DFT results

Compound  Symmetry  System  Theory  Remark  Result
intermetallic CaPd₆In₆  C2/m, No. 12  neutral antisite Ca on the In sublattice (Ca_In) (6-fold site), 26 atoms per supercell  HSE  -  N(E) within ~0.4 eV of EF 0.383 states/eV per atom
La₃NiAlS₇ (lanthanum nickel aluminum sulfide)  P6₃, No. 173  P substitutional on S (P_S) (site 3 of 3), site fraction 1/28  GGA-PBEsol  not the ground state  cell spin magnetic moment 7 Bohr magnetons; maximum local spin moment 1.126 Bohr magnetons
intermetallic BaSr₂Mg₂In₂  R3̄m, No. 166  (112̄0)-oriented surface, d_slab = 10.4 Å  GGA-PBEsol  -  N(E) within ~0.2 eV of EF 0.763 states/eV per atom
intermetallic Pd₂CuIn  I4/mmm, No. 139  (100)-oriented surface, d_slab = 6.1 Å  HSE  doubtful: it includes the strain energy of another functional's geometry  E_surf 1.28 J/m2
NiTeO  P4/nmm, No. 129  -  HISS  doubtful: it relaxed to a cell whose proportions differ from the given one's by over 8%  N(E) within ~0.4 eV of EF 0.106 states/eV per atom
intermetallic Ca₂IrPdZn  Imm2, No. 44  (100)-oriented surface, d_slab = 4.2 Å  GGA-PBEsol  -  E_surf 1.15 J/m2
intermetallic BaIrIn₂  Cmcm, No. 63  -  HSE03+SOC  -  N(E) within ~0.2 eV of EF 0.470 states/eV per atom
Ba3SrFe2O9  P-3m1  neutral Fe vacancy, 45-atom cell  GGA-PBEsol  not the ground state  cell spin magnetic moment 20 Bohr magnetons; maximum local spin moment 2.189 Bohr magnetons